Formula & Symmetry & Functional & Result \\
\hline
Li$_2$AgFeF$_6$ & R3 & r²SCAN+U & average volume per atom 11.5 Å³/atom \\
Li$_2$Si$_5$O$_{11}$ & C2 & r²SCAN+rVV10 & density 2.26 g/cc; cohesion energy 6.19 eV atom⁻¹ \\
Cs2TlRhF6 & Fm-3m & DFT-r2SCAN & magnetic moment per atom 0.00 μB/atom \\
SrPtSb-type BaPtAs & - & linear response in r²SCAN & EPC constant λ calculated with r2SCAN 0.87 \\